| crystal | symmetry | system | functional | surface energy of the lowest termination of (001) at the Sn-rich limit [J/m²] | work function of the lowest termination of (001) at the Sn-rich limit [eV] |
|---|---|---|---|---|---|
| ordered Ba$_{0.5}$Ca$_{0.5}$Sn | Pmmn | face: (0 0 1), rich: Sn | r2SCAN | 0.28 | 1.60 |